Calculated properties

Ir2Ta (space group #227) by DFT-PBEsol → formation energy -0.21 eV atom⁻¹
Cu4HfMg (space group #216) by MS0 → formation energy -0.19 eV atom⁻¹